Calculated properties

non-crystalline SiO2, one NH3 molecule, at one cell's bottleneck, in a ring of 12 Si and 12 O atoms, centred 2.2 Å from the nearest atom of the undisturbed glass, closest contact H to O 2.10 Å
functional: transition-state theory on r2SCAN+rVV10
remark: not checked against measurements; a learned potential made the glass; a lower path may be missing; uncertain by an order of magnitude or more; a real film may be far more permeable
log_10 of the 200 °C dilute-gas permeability through that cell, expressed in mol s⁻¹ m⁻¹ Pa⁻¹: -20.7
log_10 of the 400 °C dilute-gas permeability through that cell, expressed in mol s⁻¹ m⁻¹ Pa⁻¹: -18.9
log_10 of the 900 °C dilute-gas permeability through that cell, expressed in mol s⁻¹ m⁻¹ Pa⁻¹: -17.0